Simulation summary

* ordered Rb0.75K0.25H (Pm-3m), V_K⁰ defect, 32-atom simulation cell: PBEsol (remark: doubtful: the moment doesn't fit the electron count, so bands are partly filled on this k-mesh) calculated widest gap near the Fermi level 2.820 eV, calculated gap between filled and empty levels 0.000 eV